When Mn$_{2}$FeGe in #216 is calculated with PET-OMat-S (machine-learned potential), the B$_{0}$ is 213 GPa.

We ran GGA-PBEsol on WIrRh in #11 and found that its B$_{0}$ is 347 GPa.

When RuNi$_{3}$Si$_{2}$ in #26 is calculated with PET-OMat-S (machine-learned potential), the B$_{0}$ is 210 GPa.

We ran GGA-PBEsol on AlIn2GaTeSeS2 in Pm and found that its B$_{0}$ is 30 GPa.

We ran PET-OMat-S (machine-learned potential) on MnFe$_{4}$ in #139 and found that its B$_{0}$ is 165 GPa.

When Mg$_{2}$Ge$_{2}$PAs$_{3}$ in #5 is calculated with PET-OMat-S (machine-learned potential), the B$_{0}$ is 53 GPa.

We ran PET-MAD-S 1.6 (machine-learned potential) on Ru2Rh3Pt4 in C2/m and found that its B$_{0}$ is 249 GPa.

When CoPt$_{2}$Cu in #139 is calculated with GGA-PBEsol, the B$_{0}$ is 238 GPa.

When V$_{2}$Pd$_{5}$ in #15 is calculated with MEAM (force field), the B$_{0}$ is 212 GPa.

When BaSrRu$_{2}$O$_{6}$ in #194 is calculated with SevenNet-l3i5 (machine-learned potential), the B$_{0}$ is 120 GPa.

We ran GGA-PBEsol on ZrTiAg in #107 and found that its B$_{0}$ is 118 GPa.

When Cs$_{2}$YbBr$_{3}$Cl in #71 is calculated with PET-OMat-S (machine-learned potential), the B$_{0}$ is 15 GPa.

We ran GGA-PBEsol on Ir$_{3}$Cu$_{2}$ in #166 and found that its B$_{0}$ is 287 GPa.

We ran PET-OMat-S (machine-learned potential) on BaIrRh$_{2}$In$_{4}$ in #166 and found that its B$_{0}$ is 64 GPa.

We ran PET-OMAD-S (machine-learned potential) on Y$_{6}$As$_{4}$PBi in #12 and found that its B$_{0}$ is 75 GPa.

We ran GGA-PBEsol on TiNb$_{2}$Ru$_{6}$Al$_{3}$ in #71 and found that its B$_{0}$ is 242 GPa.

When LaSc$_{2}$Al$_{2}$ in #127 is calculated with SevenNet-l3i5 (machine-learned potential), the B$_{0}$ is 61 GPa.

When ScZrIrAg in F-43m is calculated with PET-MAD-S 1.6 (machine-learned potential), the B$_{0}$ is 133 GPa.

When Co4Ru2NiPdCu6 in Amm2 is calculated with MACE-MPA-0 (machine-learned potential), the B$_{0}$ is 158 GPa.

We ran MACE-MPA-0 (machine-learned potential) on BaCaCoN$_{2}$ in #12 and found that its B$_{0}$ is 46 GPa.

We ran vdW-DF2 on SrCaZrPbO6 in R3 and found that its B$_{0}$ is 106 GPa.

We ran SOGGA11 on TiRu$_{2}$Ni$_{2}$Al$_{3}$ in #38 and found that its B$_{0}$ is 165 GPa.

When FrK$_{2}$Ag$_{3}$Bi$_{2}$ in #166 is calculated with r²SCAN, the B$_{0}$ is 19 GPa.

We ran PET-OMat-S (machine-learned potential) on SrAu2Ga2Sn in P-3m1 and found that its B$_{0}$ is 51 GPa.